First-principles data

intermediate of the gas-phase ligand exchange Ir(acac)3 + BH3 → IrH(acac)2 + BH2OC(CH3)(CHC(CH3)(O)), singlet, with both the old and the new bonds; acac: acetylacetonate
functional: ωB97M-V//ωB97X-D3(BJ)
remark: not checked against measurements
enthalpy at 298 K relative to the separated reactants: -84.7 kJ/mol

pre-reactive complex in the gas-phase reaction of AlF3 with (CH3)3CNH2 forming Al((CH3)3CNH)F2 and HF, singlet
functional: ωB97M-V//ωB97X-D3(BJ)
remark: not checked against measurements
enthalpy at 298 K relative to the separated reactants: -185.8 kJ/mol